First-principles data

* antipolar orthorhombic (Pbca) ZrO2 with uncompensated vacancies on 3.12% of the O sites, clamped to the polar phase's (001) plane at -2% biaxial strain, in its own lowest orientation, Zr32O62 cell: r2SCAN+rVV10 (remark: not checked against measurements) shortest lattice parameter of the pseudocubic cell 4.962 angstrom, median of the three pseudocubic lattice parameters 5.163 angstrom, longest edge of the pseudocubic cell 5.260 angstrom
* monoclinic P21/c HfO<sub>2</sub> with 12.5% cation-site Ho doping and 3.12% of O sites vacant for charge compensation, zero stress, one Hf<sub>28</sub>Ho<sub>4</sub>O<sub>62</sub> special quasirandom structure (SQS): DFT-r2SCAN (remark: not checked against measurements) shortest lattice parameter of the pseudocubic cell 5.161 angstrom, median of the three pseudocubic lattice parameters 5.203 angstrom, longest edge of the pseudocubic cell 5.322 angstrom
* monoclinic P21/c HfO<sub>2</sub> co-doped with Y (6.25%) and W (3.12%) on the cation sublattice, zero stress, one Hf<sub>29</sub>Y<sub>2</sub>WO<sub>64</sub> special quasirandom structure (SQS): DFT-PBEsol (remark: not checked against measurements) shortest lattice parameter of the pseudocubic cell 5.110 angstrom, median of the three pseudocubic lattice parameters 5.188 angstrom, longest edge of the pseudocubic cell 5.281 angstrom
* antipolar Pbca phase of Hf<sub>0.5</sub>Zr<sub>0.5</sub>O<sub>2</sub> with 3.12% of anion sites occupied by N and 1.56% of O sites left vacant for charge compensation, epitaxially strained to the (001) plane of the polar phase at 0% biaxial strain, in its own lowest-energy orientation, single Hf<sub>16</sub>Zr<sub>16</sub>O<sub>61</sub>N<sub>2</sub> SQS: DFT (LDA) (remark: not checked against measurements) shortest lattice parameter of the pseudocubic cell 4.999 angstrom, median of the three pseudocubic lattice parameters 5.026 angstrom, longest edge of the pseudocubic cell 5.194 angstrom
* ZrO<sub>2</sub>, tetragonal, S.G. P42/nmc, 6.25% of cation sites occupied by Sn, epitaxially strained to the (001) plane of the polar phase at 0% biaxial strain, in its own lowest-energy orientation, single Zr<sub>30</sub>Sn<sub>2</sub>O<sub>64</sub> SQS: r2SCAN+rVV10 (remark: not checked against measurements) shortest lattice parameter of the pseudocubic cell 5.057 angstrom, median of the three pseudocubic lattice parameters 5.084 angstrom, longest edge of the pseudocubic cell 5.275 angstrom
* monoclinic P21/c Hf<sub>0.75</sub>Zr<sub>0.25</sub>O<sub>2</sub> with 6.25% cation-site Gd doping and 1.56% of O sites vacant for charge compensation, zero stress, one Hf<sub>23</sub>Zr<sub>7</sub>Gd<sub>2</sub>O<sub>63</sub> special quasirandom structure (SQS): DFT-HSE06 (remark: not checked against measurements) shortest lattice parameter of the pseudocubic cell 5.170 angstrom, median of the three pseudocubic lattice parameters 5.193 angstrom, longest edge of the pseudocubic cell 5.335 angstrom
* tetragonal (P42/nmc) HfO2 with Sc on 6.25% of the cation sites and P on 6.25% of the cation sites, stress-free, one quasi-random Hf28Sc2P2O64 cell: DFT (LDA) (remark: not checked against measurements; the tetragonal cell is distorted, and is tetragonal only on average) shortest lattice parameter of the pseudocubic cell 5.000 angstrom, median of the three pseudocubic lattice parameters 5.026 angstrom, longest edge of the pseudocubic cell 5.104 angstrom
* monoclinic (P21/c) HfO2 with Sr on 3.12% of the cation sites and Ta on 6.25% of the cation sites, stress-free, one quasi-random Hf29Ta2SrO64 cell: DFT-r2SCAN (remark: not checked against measurements) shortest lattice parameter of the pseudocubic cell 5.122 angstrom, median of the three pseudocubic lattice parameters 5.192 angstrom, longest edge of the pseudocubic cell 5.298 angstrom
* Hf<sub>0.5</sub>Zr<sub>0.5</sub>O<sub>2</sub> (polar orthorhombic Pca2₁) doped with La on 12.5% of the cation sublattice and charge-balanced by vacancies on 3.12% of O sites, epitaxially strained to the (001) plane of the polar phase at 0% biaxial strain, in its own lowest-energy orientation, single Hf<sub>14</sub>Zr<sub>14</sub>La<sub>4</sub>O<sub>62</sub> SQS: DFT-PBEsol (remark: not checked against measurements) shortest lattice parameter of the pseudocubic cell 5.106 angstrom, median of the three pseudocubic lattice parameters 5.151 angstrom, longest edge of the pseudocubic cell 5.279 angstrom
* m-phase HfO<sub>2</sub> (P21/c), Mg dopant at 3.12% of cation sites, O vacancies at 1.56% (charge-compensating) and 3.12% (uncompensated) of O sites, zero stress, one Hf<sub>31</sub>MgO<sub>61</sub> special quasirandom structure (SQS): DFT-HSE06 (remark: not checked against measurements) shortest lattice parameter of the pseudocubic cell 5.124 angstrom, median of the three pseudocubic lattice parameters 5.165 angstrom, longest edge of the pseudocubic cell 5.282 angstrom
* ZrO<sub>2</sub> (polar orthorhombic Pca2₁) doped with Ba on 6.25% of the cation sublattice and charge-balanced by vacancies on 3.12% of O sites, epitaxially strained to the (111) plane of the polar phase at +2% biaxial strain, in its own lowest-energy orientation, single Zr<sub>30</sub>Ba<sub>2</sub>O<sub>62</sub> SQS: DFT-PBEsol (remark: not checked against measurements; the best-oriented polar phase is strongly distorted) shortest lattice parameter of the pseudocubic cell 5.098 angstrom, median of the three pseudocubic lattice parameters 5.172 angstrom, longest edge of the pseudocubic cell 5.283 angstrom
* Hf<sub>0.5</sub>Zr<sub>0.5</sub>O<sub>2</sub> (polar orthorhombic Pca2₁) doped with Y on 12.5% of the cation sublattice and charge-balanced by vacancies on 3.12% of O sites, epitaxially strained to the (111) plane of the polar phase at -2% biaxial strain, in its own lowest-energy orientation, single Hf<sub>14</sub>Zr<sub>14</sub>Y<sub>4</sub>O<sub>62</sub> SQS: DFT-PBEsol (remark: not checked against measurements) shortest lattice parameter of the pseudocubic cell 5.060 angstrom, median of the three pseudocubic lattice parameters 5.095 angstrom, longest edge of the pseudocubic cell 5.199 angstrom
* charge-compensated Mg-doped tetragonal HfO<sub>2</sub> (P42/nmc) with Mg on 6.25% of cation sites and vacancies on 3.12% of O sites, epitaxially strained to the (001) plane of the polar phase at -2% biaxial strain, in its own lowest-energy orientation, single Hf<sub>30</sub>Mg<sub>2</sub>O<sub>62</sub> SQS: r2SCAN+rVV10 (remark: not checked against measurements; the tetragonal cell is distorted, and is tetragonal only on average) shortest lattice parameter of the pseudocubic cell 4.923 angstrom, median of the three pseudocubic lattice parameters 5.100 angstrom, longest edge of the pseudocubic cell 5.160 angstrom
* Ca/Ta co-doped orthorhombic Pbcn HfO<sub>2</sub> with 6.25% Ca and 12.5% Ta on the cation sites, zero stress, one Hf<sub>26</sub>Ta<sub>4</sub>Ca<sub>2</sub>O<sub>64</sub> special quasirandom structure (SQS): DFT-r2SCAN (remark: not checked against measurements) shortest lattice parameter of the pseudocubic cell 4.907 angstrom, median of the three pseudocubic lattice parameters 5.226 angstrom, longest edge of the pseudocubic cell 5.729 angstrom
* antipolar orthorhombic (Pbca) HfO<sub>2</sub> with Y on 6.25% of the cation sites and compensating vacancies on 1.56% of the O sites, the dopants filling adjacent cation planes in turn normal to the polar phase's c axis, no applied stress or strain, modeled with a Hf<sub>30</sub>Y<sub>2</sub>O<sub>63</sub> cell: DFT-r2SCAN shortest lattice parameter of the pseudocubic cell 5.025 angstrom, median of the three pseudocubic lattice parameters 5.090 angstrom, longest edge of the pseudocubic cell 5.239 angstrom
* tetragonal (P42/nmc) HfO<sub>2</sub> co-doped with 12.5 at.% Sc and 6.25 at.% W (cation basis), zero stress, one Hf<sub>26</sub>Sc<sub>4</sub>W<sub>2</sub>O<sub>64</sub> special quasirandom structure (SQS): r2SCAN+rVV10 (remark: not checked against measurements; the tetragonal cell is distorted, and is tetragonal only on average; the atoms moved further after the cell was relaxed, which leaves some stress) shortest lattice parameter of the pseudocubic cell 5.041 angstrom, median of the three pseudocubic lattice parameters 5.065 angstrom, longest edge of the pseudocubic cell 5.176 angstrom
* Hf<sub>0.5</sub>Zr<sub>0.5</sub>O<sub>2</sub> (polar orthorhombic Pca2₁) doped with Ca on 6.25% of the cation sublattice and charge-balanced by vacancies on 3.12% of O sites, epitaxially strained to the (111) plane of the polar phase at -2% biaxial strain, in its own lowest-energy orientation, single Hf<sub>15</sub>Zr<sub>15</sub>Ca<sub>2</sub>O<sub>62</sub> SQS: r2SCAN+rVV10 (remark: not checked against measurements) shortest lattice parameter of the pseudocubic cell 5.012 angstrom, median of the three pseudocubic lattice parameters 5.078 angstrom, longest edge of the pseudocubic cell 5.211 angstrom
* cation–anion co-doped tetragonal HfO<sub>2</sub> (P42/nmc) with Sc on 6.25% of cation sites and H on 3.12% of anion sites, zero stress, one Hf<sub>30</sub>Sc<sub>2</sub>O<sub>62</sub>H<sub>2</sub> special quasirandom structure (SQS): DFT-r2SCAN (remark: not checked against measurements) shortest lattice parameter of the pseudocubic cell 5.058 angstrom, median of the three pseudocubic lattice parameters 5.062 angstrom, longest edge of the pseudocubic cell 5.193 angstrom
* antipolar orthorhombic (Pbca) ZrO<sub>2</sub> co-doped with 6.25 cat.% Mg and 6.25 cat.% Mo, zero stress, one Zr<sub>28</sub>Mg<sub>2</sub>Mo<sub>2</sub>O<sub>64</sub> special quasirandom structure (SQS): r2SCAN+rVV10 (remark: not checked against measurements) shortest lattice parameter of the pseudocubic cell 5.008 angstrom, median of the three pseudocubic lattice parameters 5.070 angstrom, longest edge of the pseudocubic cell 5.236 angstrom
* beryllium-doped HfO<sub>2</sub>, antipolar orthorhombic phase (Pbca), 3.12% of cation sites doped, 1.56% of oxygen sites vacant as compensation, epitaxially strained to the (111) plane of the polar phase at -2% biaxial strain, in its own lowest-energy orientation, single Hf<sub>31</sub>BeO<sub>63</sub> SQS: DFT-PBEsol (remark: not checked against measurements) shortest lattice parameter of the pseudocubic cell 4.971 angstrom, median of the three pseudocubic lattice parameters 4.997 angstrom, longest edge of the pseudocubic cell 5.181 angstrom
* antipolar Pbca phase of Hf<sub>0.5</sub>Zr<sub>0.5</sub>O<sub>2</sub> with 6.25% Sn substitution on the cation sublattice, epitaxially strained to the (001) plane of the polar phase at +2% biaxial strain, in its own lowest-energy orientation, single Hf<sub>15</sub>Zr<sub>15</sub>Sn<sub>2</sub>O<sub>64</sub> SQS: DFT (LDA) (remark: not checked against measurements) shortest lattice parameter of the pseudocubic cell 4.886 angstrom, median of the three pseudocubic lattice parameters 5.095 angstrom, longest edge of the pseudocubic cell 5.305 angstrom
* tetragonal (P42/nmc) HfO2 with Y on 9.38% of the cation sites and V on 9.38% of the cation sites, stress-free, one quasi-random Hf26Y3V3O64 cell: DFT-PBEsol (remark: not checked against measurements) shortest lattice parameter of the pseudocubic cell 5.062 angstrom, median of the three pseudocubic lattice parameters 5.092 angstrom, longest edge of the pseudocubic cell 5.172 angstrom
* antipolar Pbca phase of HfO<sub>2</sub> with 3.12% of anion sites occupied by N and 1.56% of O sites left vacant for charge compensation, in-plane lattice fixed to that of the (111)-oriented polar phase under 0% biaxial strain, own lowest-energy orientation, Hf<sub>32</sub>O<sub>61</sub>N<sub>2</sub> supercell: DFT-PBEsol (remark: not checked against measurements) shortest lattice parameter of the pseudocubic cell 4.999 angstrom, median of the three pseudocubic lattice parameters 5.072 angstrom, longest edge of the pseudocubic cell 5.216 angstrom
* Pr-doped orthorhombic Pbcn HfO<sub>2</sub> with 12.5% of cation sites doped and charge-compensating O vacancies on 3.12% of O sites, zero stress, one Hf<sub>28</sub>Pr<sub>4</sub>O<sub>62</sub> special quasirandom structure (SQS): r2SCAN+rVV10 (remark: not checked against measurements) shortest lattice parameter of the pseudocubic cell 5.058 angstrom, median of the three pseudocubic lattice parameters 5.177 angstrom, longest edge of the pseudocubic cell 5.510 angstrom